Crystal, Case, Functional, Remark, Result
rutile titanium dioxide, "Ga-H pair (Ga_{Ti}–Hᵢ), charge -1, spin 1/2, about C1 symmetry, nucleus: Ti with 6 O at 1.95 to 2.04 Å, with the most spin", HSE06 hybrid DFT, "hardly checked against measurements for such a metal; the orbital term is left out, and may be large", A_dip(⁴⁷Ti) (A∥ = A_iso + 2A_dip) 13.3 MHz
amorphous In-Ga-Zn oxide (In:Ga:Zn = 3:2:1), "In atom (with a share of the trapped electrons; neighbours O at 2.16, 2.16, 2.20 and 2.29 Å; nearest metal Ga at 2.91 Å; 1.46 Å from the defect) at an O vacancy (charge 0; the missing O was bonded to 2 In and 1 Ga; nearest metals In at 1.5 Å, In at 1.8 Å, Ga at 2.2 Å, In at 3.6 Å and Ga at 3.7 Å)", r2SCAN meta-GGA, a learned potential made the glass; the structure isn't a minimum in HSE06, change in s-orbital occupation in the atomic sphere relative to the same atom in the defect-free structure 0.10
La-doped Σ3 (111)[11̄0] symmetric tilt grain boundary of fcc Cu, one solute atom per 0.66 nm², RPBE, only its sign in r2SCAN was checked against measurements, "free-surface minus interface segregation energy per solute atom (Rice-Wang, negative = embrittling), with the most stable site on either fracture surface -2.60 eV"
"freestanding (0001)-oriented film of wurtzite ZnO (P63mc, 7 cation layers thick)", "2×2 cell, with 2 × (OH⁻ added on the positive face and H⁺ added on the negative face), doped with 2 N for O and 1 O vacancy per 36 Å² cell, dopants in the outermost cation layer at the polarization's negative face", PBEsol on r2SCAN+rVV10 geometries, not checked against measurements; sensitive to the arrangement of H, E_vac offset change vs. undoped film (P+ face minus P− face) -0.39 eV
gaseous CoCp(C4H6), name: (butadiene)(cyclopentadienyl)cobalt, ωB97M-V without VV10//ωB97X-D3(BJ), -, dipole moment μ 0.84 D
adsorbate-free Mo (110) facet, "surface Mo atom (bonded to 10 Mo, and to 2 C and Pt of the adsorbate; 0.1 Å above the adsorbate-free surface's top heavy atom) beside intact adsorbed Pt(MeCp)Me3, coverage 0.89 per nm²", r2SCAN on r2SCAN+rVV10 geometries, "partly dissociated, with a bond stretched by over 18%", "ground-state Bader charge of Mo 0.36 e; final-state Bader charge of Mo, including the core-hole charge -0.09 e"
(CH₃)₂NNH₂* → CH₃N(CH₂)NH₂* + H* on Ru(0001) precovered with 5.9 CH₃/nm², 1.02 nm² cell, optB88-vdW//rev-vdW-DF2, the same calculation in rev-vdW-DF2 missed its lab check on clean surfaces' barriers; any barrier to entering the layer is left out, transition-state energy relative to the gas-phase reactant -0.54 eV
isolated Ir adatom on graphene under 3% biaxial tensile strain, -, r2SCAN+rVV10, -, closest C separation at the energetically most favourable adsorption site 2.05 Å; height above the topmost atom of the clean surface at the most stable adsorption site 2.05 Å; Bader charge in the most favourable adsorption site 0.14 e; magnitude of the Hirshfeld atomic spin population N↑ − N↓ of the adatom at the minimum-energy site 1.02 Bohr magnetons